DFT results

compound	symmetry	case	theory	volume [Å³ per atom]
Cr2Co2SiGe	P-6m2, no. 187	3:3 superlattice	PET-OMat-S (machine-learned potential)	11.8
AgCu2I2Br2	Cmm2, no. 35	1:1 superlattice	PET-MAD-S 1.6 (machine-learned potential)	29.7
NbCoSi	F-43m, no. 216	-	r²SCAN	14.6
Zr8TeSe2S	P2/m, no. 10	2:2 superlattice	SevenNet-0 (machine-learned potential)	22.2